DFT results

With mBEEF, we obtain for TaNb₃C₅ (Cm) (remark: doubtful: it includes the strain energy of another functional's geometry) an energy relative to the composition-weighted average of Ta₄C₅ and Nb₄C₅ in their I4/m forms of -0.145 meV per atom.